crystal & space group & system & functional & remark & result \\
\hline
hydroxylated monoclinic HfO2(-111), with 2.3 terminal OH and 2.3 bridging OH per nm² & - & Zr atom (in C9H17N2Zr; bonded to 2 N and 5 C, and to 2 O of the surface) of the adsorbed product of the step O-H* + ZrCp(NMe2)3 → O-Zr(C5H5)(NMe2)2* + HNMe2, coverage 0.76 per nm² & HSE06 ΔSCF on r2SCAN+rVV10 geometries & not checked against measurements; the product may have lower forms; less sure for a transition metal in a compound & Zr 3d5/2 core-level binding-energy shift relative to Zr bonded to 3 N and 5 C in gaseous ZrCp(NMe2)3 0.67 eV \\
amorphous In-Ga-Zn-O (In:Ga:Zn = 4:1:1) & - & O atom (bonded to 2 In and 1 Ga; to 3 In and 1 Ga without the defect; 3.48 Å from the defect) at an O vacancy (charge 0; the missing O was bonded to 4 In; nearest metals In at 2.0 Å, In at 2.1 Å, In at 2.5 Å, In at 2.7 Å and Ga at 3.4 Å) & r2SCAN meta-GGA & not checked against measurements; a learned potential made the glass; with the core hole its sign may differ & O 1s XPS binding energy shift (initial-state approximation) referenced to the mean of all O sites in the defect-free film 0.25 eV; initial-state O 1s core-level shift (CLS) from the same atom's binding energy in the pristine structure -0.15 eV \\
pristine (010) facet of Pnma NiSi (smallest lattice constant b) & - & C atom (bonded to 3 H and N) of intact adsorbed MeNH2, surface concentration Γ = 0.89 nm⁻² & r2SCAN+rVV10 & the thin slab distorts; the surface is metastable, as it has a lower form & C–H bond length 1.09 angstrom; C–N bond length 1.48 angstrom; height h above the top non-H atom of the adsorbate-free slab 2.9 angstrom \\
amorphous In-Ga-Zn-O (In:Ga:Zn = 3:1:1) & - & In atom (with a share of the trapped electrons; neighbours O at 2.13, 2.19, 2.19 and 2.22 Å; nearest metal In at 3.01 Å; 1.68 Å from the defect) at an O vacancy (charge 0; the missing O was bonded to 3 In; nearest metals In at 1.7 Å, In at 1.9 Å, In at 2.0 Å, In at 3.6 Å and Zn at 3.7 Å) & r2SCAN meta-GGA & a learned potential made the glass & s-electron gain inside the atomic sphere vs. the same atom with no defect 0.07 \\
cleavage of the Si–Ge bond by aqueous F⁻ in the Si(GeH$_{3}$)(OH)$_{2}$-GeH$_{3}$ cluster model of SiGe & - & cluster-continuum, 1 added explicit waters, etchant at 1 M, addition–elimination via an adduct & ωB97M-V/SMD//B3LYP-D4 & this method missed its lab check; the change with temperature is unreliable; with so few waters the barrier may be far off; ωB97M-V's barriers for Ge and SiGe are far above those from measured etch rates & Gibbs free energy barrier at 80 °C (largest rise from the reactants or any preceding minimum) 18.9 kJ mol⁻¹; lg(k/s⁻¹) per bond from Eyring theory at 80 °C and c(etchant) = 1 mol/L 10.1 \\
In in place of one Ti atom 2.2 Å below the TiN(100) surface & - & - & rev-vdW-DF2 & - & z(In) − z(top atoms of clean surface) -2.12 angstrom; distance of In from the ideal lattice position 0.08 angstrom; d$_{min}$(In–N) 2.17 angstrom; d$_{min}$(In–Ti) 2.94 angstrom; Bader charge on In 1.53 e; greatest distance moved by a host atom 0.16 angstrom \\
α-cristobalite SiO$_{2}$(101) surface with 4.9 single silanol groups per nm² & - & band of the Hf-Cl stretch of Cl bonded to Hf (2 modes per cell) at the reacting site after the step O-HfCl3* + MeNH2 → O-HfCl2(NHMe)* + HCl (earlier: HfCl4 binds at O-H and loses Cl as HCl), 1.6 nm² surface cell & DFT (PBEsol) & such values missed their lab check in r2SCAN+rVV10; another conformer than in r2SCAN+rVV10; the product may have lower forms; less sure, as it couples to atoms that were held & ω$_{harm}$ (intensity-weighted mean) 354 cm⁻¹ \\
bare (111)-oriented iridium surface & - & ordered monolayer of the sulfonic acid C12H26O3S (R-SO3H → RSO3* + ½ H2, R = dodecyl), 1-molecule cell, 5.24 molecules/nm² & BEEF-vdW on rev-vdW-DF2 geometries & this kind of calculation missed its lab check; such changes were mostly too negative & Φ$_{coated}$ − Φ$_{uncoated}$ -3.28 eV \\
aqueous-phase [Pb(C$_{3}$H$_{3}$O$_{4}$)(H$_{2}$O)$_{3}$]+ & - & seesaw, singlet, ligand bound by 1 carboxyl O, protonated at carboxyl O; ligand, in any protonation state: malonate & ωB97M-V/SMD//B3LYP-D4 with 12 explicit outer waters & - & combined IAO charge of all outer-sphere H2O molecules 0.18 e \\
C & Fd-3m & Li on C's site, charge -2, spin 1/2, about C3v symmetry, nucleus: C with 3 C at 1.47 to 1.50 Å and 1 Li at 1.70 Å, 2.8 Å from the atom with the most spin, mean of 3 alike & HSE06 hybrid DFT & - & ¹³C Fermi contact term a 20.8 MHz; axial component b of the carbon-13 hyperfine tensor (A∥ = a + 2b) 9.34 MHz; Voronoi spin population of the atom 0.071 electrons; PAW-sphere s spin population of the atom 0.004 electrons; PAW-sphere p spin population of the atom 0.048 electrons \\
polar o-phase (Pca21) Hf$_{0.5}$Zr$_{0.5}$O$_{2}$ (111) film with 6 layers of metal ions and vacuum on both sides & - & polar axis c, Hf and Zr in alternate planes, with 1 × (OH⁻ added on the positive face and H⁺ added on the negative face), doped with 1 Sr for Hf and 1 O vacancy per 45 Å² cell, dopants in the outermost cation layer at the polarization's negative face & PBEsol on r2SCAN+rVV10 geometries & the same calculation in r2SCAN+rVV10 missed its lab check; includes a lasting rearrangement of the host; the doped film is only metastable with the dopants in the middle; includes a rearrangement of a face with the dopants in the middle & segregation energy relative to the film centre, negative if favourable -2.231 eV per Sr \\
polar orthorhombic (Pca21) HfO2 with Be on 3.12% of the cation sites and compensating vacancies on 1.56% of the O sites & - & (001) film at +2% biaxial strain, one quasi-random Hf31BeO63 cell, uniform polarization reversal with oxygen crossing the cation planes, through Pbcm & r2SCAN meta-GGA & not checked against measurements & energy barrier for polarization reversal 194.9 meV per formula unit; energy of the polarization-reversed state with respect to the starting state, for a fixed dopant arrangement 21.1 meV per formula unit; spontaneous polarisation along c, taken as half the switched charge 75.6 μC cm⁻² \\
CH$_{3}$OH* + O* → CH$_{3}$O* + OH* over Mo(110) at an O precoverage of 10.7 per nm² & - & supercell area of 1.12 nm² & rev-vdW-DF2 & the layer has a lower arrangement that the search missed; the layer rearranges into a higher form than its reference, and a lower one may exist & TS O···H distance (bond cleavage) 1.29 angstrom; H-O bond length in the transition state (forming bond) 1.17 angstrom; absolute value of the transition-state imaginary frequency, frozen slab 964 cm⁻¹; net charge on the adsorbate at the saddle point (Bader partitioning) -1.03 e; ΔE$_{ZPE}$‡ for the forward reaction -0.12 eV \\
Bi & R-3m & (11-20) surface, A7 structure, 15.9 Å slab, with a stepped cut in a cell of 7.85 × 8.69 Å at 108°, for the Bi atom 1.71 Å below the outermost atom & r2SCAN meta-GGA & may depend on the slab's thickness & partial charge from Bader analysis -0.02 e; closest Bi–Bi separation 3.016 angstrom \\
amorphous In-Ga-Zn oxide (In:Ga:Zn = 3:2:1) & - & O atom (bonded to 3 In and 1 Ga; 3.17 Å from the defect) at an O vacancy (charge +2; the missing O was bonded to 1 In and 2 Ga; nearest metals In at 2.2 Å, Ga at 2.4 Å, Ga at 3.2 Å, In at 3.7 Å and Ga at 3.8 Å) & LAK on r2SCAN geometries & such values missed their lab check; a learned potential made the glass & ¹⁷O NMR quadrupolar coupling parameter C_Q 1.41 MHz \\
amorphous In-Ga-Zn oxide (In:Ga:Zn = 1:4:1) & - & In atom (bonded to 6 O; 3.41 Å from the defect) at an O vacancy holding one H (charge +1; as H on metal; the missing O was bonded to 1 In and 2 Ga; nearest metals Ga at 2.0 Å, In at 2.1 Å, Ga at 2.2 Å, Ga at 3.1 Å and In at 3.6 Å) & r2SCAN meta-GGA & not checked against measurements; a learned potential made the glass; without the cell's charged background, about 0.2 eV higher per unit of positive charge; with the core hole its sign may differ & In 1s XPS binding energy shift (initial-state approximation) referenced to the mean of all In sites in the defect-free film -0.27 eV; initial-state In 1s core-level shift (CLS) from the same atom's binding energy in the pristine structure -0.16 eV \\